Computed values

| crystal | space group | theory | mean density of states in a window of roughly ±0.4 eV centred on E_F [states/eV per atom] | mixing enthalpy (reference states: Au and Na, both in space group Im-3m) [meV per atom] |
|---|---|---|---|---|
| NaAu | Pm-3m | PBEsol | 0.193 | -171.7 |